[HSE06] BiF3 (Pnma): calculated smallest valence-to-conduction band separation at the same k-point = 6.27 eV
[r²SCAN] ScVNi2Sb2 (I-42d): magnetic moment = 0.33 μ_B/atom
[r²SCAN] TiNiAs (P-62m): max. atomic moment = 0.59 μ_B, magnetization = 0.00 T, magnitude of the spin polarization at the Fermi level = 0.0 %, energy of the lowest non-ferromagnetic order relative to the ferromagnetic state = -21 meV per magnetic atom
[r²SCAN] YMn4Au3 (P4/mmm): max. atomic moment = 4.06 μ_B, magnetization = 0.00 T, magnitude of the spin polarization at the Fermi level = 0.0 %, energy of the lowest non-ferromagnetic order relative to the ferromagnetic state = -322 meV per magnetic atom